When the point defect Si(N) in β-trisilicon tetranitride (3-coordinate N site, mean N–Si bond length 1.73 Å, spin-only moments 1 μB (charge +2) and 0 μB (charge +1)) is calculated with HISS (remark: such barriers missed their lab check, and real ones can be far lower), the classical barrier to hole trapping by the defect in charge state +1, from configuration-coordinate curves is 0.02 eV and the hole capture barrier from Marcus theory (initial charge state +1) is 0.03 eV.
When As on O's site in monoclinic HfO2 [P21/c] (on the O site with 4 Hf neighbours at a mean 2.20 Å, net spin 0 μB at charge +5 and 1 μB at charge +4, in a metastable form at charge +5) is calculated with DD-r²SCAN (remark: it has rearranged away from the named sites; one charge is never the lowest (negative U); an unsure charge correction; from an extrapolated curve; such barriers missed their lab check, and real ones can be far lower), the ΔE_b for electron capture, q = +5 (classical, from potential energy curves along the configuration coordinate) is 0.54 eV.
When vanadium (V, which isn't a vacancy) on Si's site in alpha-quartz SiO2 [P3221] (net spin 1 μB at charge 0 and 2 μB at charge -1) is calculated with HSE06 (remark: such barriers missed their lab check, and real ones can be far lower), the ΔE_b for electron capture, q = 0 (classical, from potential energy curves along the configuration coordinate) is 0.51 eV and the E_b (Marcus), electron capture, q = 0 is 0.49 eV.
We ran DD-r²SCAN on the point defect Pt(Ga) in CuAu-I ordered InGaAs₂ (net magnetization 0 μB (q = +1), 1 μB (q = 0)) (remark: the spin is unsure; from an extrapolated curve; such barriers missed their lab check, and real ones can be far lower) and found that its ΔE_b for electron capture, q = +1 (classical, from potential energy curves along the configuration coordinate) is 0.40 eV.